Q: What does HSE06 (relaxed in HSE06) give for interstitial O in amorphous InGaZnO4 (at a site where it rests at charge 0 as a peroxide ion, with O bonded to Ga at 1.99 Å, Zn at 2.06 Å, In at 2.30 Å, and O bonded to Zn at 1.99 Å, Zn at 2.20 Å, Fermi level at the conduction band minimum, against ½O2) (remark: a learned potential made the glass; not checked against measurements, and a related check on crystals missed; one site in one model)?
A: The ΔE_f (charge 0) is 1.11 eV, the ΔE_f (charge -1) is 0.00 eV and the ΔE_f (charge -2) is -1.58 eV.